[transition-state theory on HSE06-D3(BJ)//r2SCAN+rVV10] amorphous Si3N4 with 4.3 NH2 and 4.3 NH per nm², reaction N-H* + RuO4 → N-RuO3(OH)*, 1.16 nm² cell, gas at 10 Pa (remark: r2SCAN+rVV10 missed its lab check on sticking probabilities; a lower path may exist; a spin crossing wasn't calculated; an electron probably moves on adsorption; its edge-sharing tetrahedra may be unusually reactive; its electronic state is in doubt; one patch of a glass that a learned potential made; the product can fall back, so it assumes a further step that takes 1 s; the slab has a lower form; with estimated vibrations): common logarithm of the net per-site reaction rate in s⁻¹ at 150 °C, competition from other reactions ignored = -14.4, common logarithm of the net per-site reaction rate in s⁻¹ at 250 °C, competition from other reactions ignored = -14.2, common logarithm of the net per-site reaction rate in s⁻¹ at 350 °C, competition from other reactions ignored = -14.0, common logarithm of the net per-site reaction rate in s⁻¹ at 450 °C, competition from other reactions ignored = -13.9
[HSE06-D3(BJ)//r2SCAN+rVV10] dried amorphous SiO2, with strained, exposed Si and 1.4 free OH per nm², methylsilane adsorbed, 1.45 nm² cell (remark: not checked against measurements; one patch of a glass that a learned potential made; the slab has a lower form): energy change on adsorption of the intact molecule (negative if bound) = -0.52 eV